Computed values

When interstitial Mg in Zn4SeS3 in P-43m (an ordered alloy) is calculated with r²SCAN (remark: the guest may have taken a host atom's site), the Q_Bader(Mg), q = 0 is 1.66 e.